Computed values

r²SCAN+rVV10 run on cubic MgS(100)/cubic SrO(100), lattice match 2 finished: separation work = 0.518 J/m2, minimum distance across the interface d_min = 1.97 angstrom, interface dipole potential step ΔV = 1.54 eV
r²SCAN run on Pt impurity in Cu at T = 600 K finished: free energy of solute segregation to grain boundaries = -0.171 eV, GB segregation energy at the energetically preferred site = -0.396 eV, volume change per solute atom = 4.86 Å^3
r²SCAN+rVV10 run on tetragonal ZrSiS(001)/tetragonal ZrS(001) finished: separation work = 1.35 J/m2, minimum distance across the interface d_min = 2.76 angstrom, contact potential difference Φ(film) − Φ(substrate) = 1.49 eV
r²SCAN+rVV10 with HSE06 band edges run on tetragonal CaHI(001)/hexagonal MoSe2(0001) heterojunction finished: barrier height for holes going from the film to the substrate = -1.27 eV, barrier height for electrons going from the substrate to the film = 1.24 eV
r²SCAN+rVV10 run on trigonal Ti2O(0001)/γ′-Cu3Al(100) finished: separation work = 3.94 J/m2, minimum distance across the interface d_min = 2.50 angstrom, contact potential difference Φ(film) − Φ(substrate) = -0.247 eV
r²SCAN+rVV10 run on TaN(10-10) [P-6m2]/orthorhombic KAs(001) (remark: this method failed a lab check: work of separation) finished: separation work = 0.697 J/m2
HSE06 with r²SCAN's spin-orbit shift run on MoSi2N4/WSe2 van der Waals heterostructure finished: calculated band gap Eg of the bottom layer = 1.72 eV, calculated band gap Eg of the top layer = 2.40 eV
r²SCAN run on Zr2S in P63/mmc finished: r2SCAN work of adhesion to Mg(0001) = 0.92 J/m2, specific interfacial energy in contact with magnesium (0001) using the r2SCAN functional = 1.18 J/m2, wetting ratio Wad/2γ with Mg(0001) (r²SCAN) = 0.75
r²SCAN run on ScSi contact to AlAs(001) finished: interface energy = 0.410 J/m2
r²SCAN+rVV10 run on P-4m2 AlGaAs2(100) [zincblende (110)] on Cc Cu2SnS3(010) finished: separation work = 1.79 J/m2, minimum distance across the interface d_min = 2.29 angstrom, interface dipole potential step ΔV = -0.447 eV
r²SCAN+rVV10 with HSE06 band edges run on Au(111)–orthorhombic perovskite-type YAlO3(100) interface finished: Schottky barrier to the conduction band = 3.95 eV
r²SCAN+rVV10 run on brownmillerite Ba2In2O5(100)/cubic BaSnO3(110), lattice match 2 finished: separation work = 1.95 J/m2, minimum distance across the interface d_min = 2.07 angstrom, interface dipole potential step ΔV = 0.424 eV